InAl4As4Sb (space group I-4m2), +1.6% biaxial strain in the (001) plane by HSE06 → volume 25.5 Å³ per atom